## α-quartz SiO2(0001) covered with geminal silanols at a density of 9.7 nm⁻², gain peak (mostly the antisymmetric C-H stretch of CH3 bonded to Si) in the infrared difference spectrum (after less before, reacting groups only, field normal to the surface, 20 cm-1 line width) of the step O-H* + SiMe3(NMe2) → O-SiMe3* + HNMe2, cell covering 1.4 square nanometres
r2SCAN+rVV10 results
remark: such values missed their lab check in r2SCAN+rVV10; the product may have lower forms
band position (harmonic approximation): 3097 1/cm